HSE06 run on orthorhombic GeSi2 [Amm2], neutral missing Ge atom (next to 1 Ge and 3 Si), supercell size: 36 atoms, chemical potential limit: Ge-rich (remark: doubtful: it includes the strain energy of another functional's geometry) finished: formation energy = 4.29 eV
r2SCAN+D3(BJ)+SOC run on orthorhombic Pt5In [Cmmm], (010) slab, 6.0 Å thick film (remark: doubtful) finished: DOS within ~0.2 eV of EF = 0.983 states/eV per atom
HSE06 run on MnAl2Ge, (001) film, thickness: approx. 8 Å, indexing: ordered cell, substitution: Ga for outermost Al finished: calculated energy band gap = 0.00 eV
r2SCAN run on antiperovskite Y3SnC, Cd at the Sn position, site fraction 1/8 finished: DOS within ~0.4 eV of EF = 0.370 states/eV per atom
HSEsol run on orthorhombic Au7AgIn6Sn2 [Pmm2], Ga at the Sn position (next to 2 Ag and 5 Au), site fraction 1/4 finished: DOS within ~0.4 eV of EF = 0.284 states/eV per atom
r2SCAN+D3(BJ)-ATM run on trigonal SrBeSbH [P3m1], (11-20) slab, 4.2 Å thick film finished: surface energy σ = 0.85 J/m^2
PBEsol run on trigonal PtNi2Al3 [P-3m1], (10-10) slab, 7.2 Å thick film finished: calculated energy band gap = 0.00 eV
optPBE-vdW run on rhombohedral Ga3AlNP3 [R3m], neutral missing P atom (site 3 of 3), 32-atom supercell finished: DOS within ~0.4 eV of EF = 0.111 states/eV per atom
PET-MAD-S 1.6 (machine-learned potential) run on tetragonal Ta5W4Pd [P4/mmm] finished: formation energy per atom = -0.12 eV atom⁻¹
SG4 run on orthorhombic Ba3Au3Ag2 [Cmcm], (110) slab, 8.8 Å thick film finished: vacuum work function = 2.25 eV
LDA run on TiIr8 [I4/mmm], (110) surface, 23.0 Å film finished: DOS within ~0.2 eV of EF = 1.122 states/eV per atom
MACE-MPA-0 (machine-learned potential) run on Mn2Pd3 [I4/mmm] (remark: not the ground state) finished: bulk elastic modulus = 145 GPa
PBEsol run on tetragonal NdAsO4 [I4_1/a], (001) slab, 5.7 Å thick film finished: valence band maximum below the vacuum level = 5.74 eV
rMS-RPBEl run on monoclinic SnGe2 [C2/m], (001) slab, H-terminated 8.2 Å slab (remark: doubtful: it includes the strain energy of another functional's geometry) finished: γ (relative to bulk and molecular H2) = 0.316 J/m^2
PBEsol run on La4AsTe3 [I4/mmm] finished: single-crystal elastic constant C33 = 161.1 GPa, single-crystal elastic constant C44 = 15.25 GPa, VRH Poisson's ratio = 0.293
HSE06 run on RbCaCO3F [P-6m2], (11-20) surface, 10.2 Å film finished: valence band maximum below the vacuum level = 6.64 eV